First-principles data

CCHCHCHC(C)CHC* dissociation to CCHC(C)CHCHCC* + H* on O/Ru(0001) with 3.9 O atoms/nm², A = 1.02 nm² by optB88-vdW//rev-vdW-DF2 (remark: not checked against measurements; the layer rearranges into a higher form than its reference, and a lower one may exist) => reaction energy (each species adsorbed separately) 1.08 eV
amorphous Al2O3 with 7.2 OH per nm², reaction [C6H5N]H* + Ru(EtCp)2 → [C6H5N]Ru(EtCp)* + EtCpH (Ru(EtCp)2 = bis(ethylcyclopentadienyl)ruthenium) at a full inhibitor layer of aniline (bound by aniline + OH* → C6H6N* + H2O; 4.5 per nm²), less one molecule per cell,, 1.11 nm² cell by r²SCAN+rVV10 (remark: not checked against measurements; one patch of a glass that a learned potential made; the slab has a lower form) => reaction energy (from the separated reactants to the adsorbed products) 2.28 eV, reaction energy (from the separated reactants to the separated products) 2.22 eV
the reaction ring-C5* → CCCCC* on Rh(211), ring-C5: a ring of bare carbon atoms by rev-vdW-DF2 (remark: not checked against measurements; the surface itself rearranges) => reaction energy (each species adsorbed separately) -1.49 eV
the reaction Mo(CO)* → Mo* + CO* on Mo(321) by r²SCAN+rVV10//rev-vdW-DF2 (remark: this method puts whole depositions too far uphill) => reaction energy (each species adsorbed separately) 0.35 eV